{"compound": "terbium nickel boride (TbNiB4)", "space_group": "I4/mmm", "method": "r2SCAN", "mean Tb Bader volume [Å³]": 14.4, "mean Ni Bader volume [Å³]": 11.3, "mean B Bader volume [Å³]": 8.6}
{"compound": "Au-Zn compound Au4Zn", "space_group": "I4/m", "method": "r2SCAN", "mean Au Bader volume [Å³]": 18.2, "mean Zn Bader volume [Å³]": 11.5}
{"compound": "Ca-Au-Ga-Al compound CaAu2GaAl", "space_group": "P4/nmm", "method": "r2SCAN", "mean Ca Bader volume [Å³]": 14.4, "mean Au Bader volume [Å³]": 30.3, "mean Ga Bader volume [Å³]": 16.6, "mean Al Bader volume [Å³]": 9.3}
{"compound": "magnesium vanadium sulfide (MgV4S8)", "space_group": "R-3m", "method": "r2SCAN", "mean Mg Bader volume [Å³]": 5.7, "mean V Bader volume [Å³]": 9.0, "mean S Bader volume [Å³]": 24.8}
{"compound": "Fe-Pd-Au compound FePd2Au", "space_group": "P4/mmm", "method": "r2SCAN", "mean Fe Bader volume [Å³]": 10.9, "mean Pd Bader volume [Å³]": 15.7, "mean Au Bader volume [Å³]": 17.9}
{"compound": "YMnFe", "space_group": "Imma", "method": "r2SCAN", "mean Y Bader volume [Å³]": 16.3, "mean Mn Bader volume [Å³]": 19.0, "mean Fe Bader volume [Å³]": 19.7}
{"compound": "rubidium thallium strontium chloride (RbTlSrCl6)", "space_group": "P-31c", "method": "r2SCAN+rVV10", "mean Rb Bader volume [Å³]": 29.0, "mean Tl Bader volume [Å³]": 17.7, "mean Sr Bader volume [Å³]": 19.2, "mean Cl Bader volume [Å³]": 36.7}
{"compound": "CdAlI4", "space_group": "P-1", "method": "r2SCAN+rVV10", "mean Cd Bader volume [Å³]": 28.1, "mean Al Bader volume [Å³]": 6.7, "mean I Bader volume [Å³]": 49.4}
{"compound": "Na2MgPuS4", "space_group": "P2/m", "method": "r2SCAN", "mean Na Bader volume [Å³]": 9.2, "mean Mg Bader volume [Å³]": 6.0, "mean Pu Bader volume [Å³]": 18.5, "mean S Bader volume [Å³]": 32.3}
{"compound": "MgZrRh", "space_group": "Pnma", "method": "r2SCAN", "mean Mg Bader volume [Å³]": 6.1, "mean Zr Bader volume [Å³]": 16.4, "mean Rh Bader volume [Å³]": 33.0}
{"compound": "sodium manganese ruthenium oxide (Na2MnRuO6)", "space_group": "P2_1/c", "method": "r2SCAN+U", "mean Na Bader volume [Å³]": 7.3, "mean Mn Bader volume [Å³]": 6.5, "mean Ru Bader volume [Å³]": 9.2, "mean O Bader volume [Å³]": 11.9}
{"compound": "iron scandium plutonium oxide (FeSc2PuO8)", "space_group": "Cmmm", "method": "r2SCAN+U", "mean Fe Bader volume [Å³]": 8.0, "mean Sc Bader volume [Å³]": 8.5, "mean Pu Bader volume [Å³]": 13.0, "mean O Bader volume [Å³]": 13.4}
{"compound": "Sr5OS4", "space_group": "I4", "method": "r2SCAN+rVV10", "mean Sr Bader volume [Å³]": 18.8, "mean O Bader volume [Å³]": 22.0, "mean S Bader volume [Å³]": 34.4}
{"compound": "potassium titanium fluoride (K2TiF5)", "space_group": "Pnma", "method": "r2SCAN+U", "mean K Bader volume [Å³]": 18.7, "mean Ti Bader volume [Å³]": 8.1, "mean F Bader volume [Å³]": 15.2}
{"compound": "silver gallium tin telluride (Ag2GaSnTe4)", "space_group": "Fmm2", "method": "r2SCAN+rVV10", "mean Ag Bader volume [Å³]": 25.2, "mean Ga Bader volume [Å³]": 18.5, "mean Sn Bader volume [Å³]": 29.9, "mean Te Bader volume [Å³]": 40.1}
{"compound": "Y-Sc-Zn compound YScZn", "space_group": "Pnma", "method": "r2SCAN", "mean Y Bader volume [Å³]": 18.7, "mean Sc Bader volume [Å³]": 16.0, "mean Zn Bader volume [Å³]": 34.4}
{"compound": "palladium aluminum fluoride (PdAlF6)", "space_group": "P-1", "method": "r2SCAN", "mean Pd Bader volume [Å³]": 12.0, "mean Al Bader volume [Å³]": 3.0, "mean F Bader volume [Å³]": 12.8}
{"compound": "zinc chromate (ZnCrO4)", "space_group": "Cmcm", "method": "r2SCAN", "mean Zn Bader volume [Å³]": 8.6, "mean Cr Bader volume [Å³]": 7.2, "mean O Bader volume [Å³]": 14.0}
{"compound": "ordered Hf2Sn0.5Ge0.5", "space_group": "P4/mcc", "method": "r2SCAN", "mean Hf Bader volume [Å³]": 19.0, "mean Sn Bader volume [Å³]": 25.6, "mean Ge Bader volume [Å³]": 22.1}
{"compound": "Sc-Au-Zn compound Sc3Au2Zn", "space_group": "P-3m1", "method": "r2SCAN", "mean Sc Bader volume [Å³]": 11.4, "mean Au Bader volume [Å³]": 29.6, "mean Zn Bader volume [Å³]": 21.4}
{"compound": "Tl2Ga2Sb2O7", "space_group": "P-3m1", "method": "r2SCAN", "mean Tl Bader volume [Å³]": 28.6, "mean Ga Bader volume [Å³]": 9.1, "mean Sb Bader volume [Å³]": 26.7, "mean O Bader volume [Å³]": 16.4}
{"compound": "ordered CsGa0.5Al0.5Se2", "space_group": "C2", "method": "r2SCAN+rVV10", "mean Cs Bader volume [Å³]": 39.6, "mean Ga Bader volume [Å³]": 14.0, "mean Al Bader volume [Å³]": 6.0, "mean Se Bader volume [Å³]": 41.7}
{"compound": "Zr-Ni compound ZrNi4", "space_group": "C2/m", "method": "r2SCAN", "mean Zr Bader volume [Å³]": 13.2, "mean Ni Bader volume [Å³]": 12.4}
{"compound": "Tl3Sm2HoTe6", "space_group": "C2/m", "method": "r2SCAN+rVV10", "mean Tl Bader volume [Å³]": 31.9, "mean Sm Bader volume [Å³]": 20.1, "mean Ho Bader volume [Å³]": 17.6, "mean Te Bader volume [Å³]": 43.6}
{"compound": "Y-Ni-Zn compound Y3Ni3Zn8", "space_group": "Immm", "method": "r2SCAN", "mean Y Bader volume [Å³]": 15.6, "mean Ni Bader volume [Å³]": 15.5, "mean Zn Bader volume [Å³]": 17.2}
{"compound": "C5H6N2O2", "space_group": "Ibam", "method": "r2SCAN+rVV10", "mean C Bader volume [Å³]": 7.8, "mean H Bader volume [Å³]": 5.4, "mean O Bader volume [Å³]": 16.7, "mean N Bader volume [Å³]": 12.0}
{"compound": "Mg-Ni-Al compound MgNiAl9", "space_group": "P6_3/mmc", "method": "r2SCAN", "mean Mg Bader volume [Å³]": 9.9, "mean Ni Bader volume [Å³]": 29.9, "mean Al Bader volume [Å³]": 16.5}
{"compound": "Nb9O21(AsO4)", "space_group": "C2", "method": "r2SCAN", "mean Nb Bader volume [Å³]": 9.3, "mean As Bader volume [Å³]": 7.3, "mean O Bader volume [Å³]": 14.9}
{"compound": "europium platinum indium silicide (EuPt2InSi)", "space_group": "P4/nmm", "method": "r2SCAN", "mean Eu Bader volume [Å³]": 18.6, "mean Pt Bader volume [Å³]": 24.9, "mean In Bader volume [Å³]": 19.6, "mean Si Bader volume [Å³]": 11.6}
{"compound": "scandium nickel germanide (Sc12Ni6Ge)", "space_group": "Im-3", "method": "r2SCAN", "mean Sc Bader volume [Å³]": 13.9, "mean Ni Bader volume [Å³]": 24.1, "mean Ge Bader volume [Å³]": 37.2}
{"compound": "BaPb2O2Te", "space_group": "P2_1/m", "method": "r2SCAN+rVV10", "mean Ba Bader volume [Å³]": 25.9, "mean Pb Bader volume [Å³]": 27.3, "mean O Bader volume [Å³]": 15.3, "mean Te Bader volume [Å³]": 46.1}
{"compound": "Zr5Sb3P", "space_group": "P6_3/mcm", "method": "r2SCAN", "mean Zr Bader volume [Å³]": 16.0, "mean Sb Bader volume [Å³]": 29.6, "mean P Bader volume [Å³]": 20.5}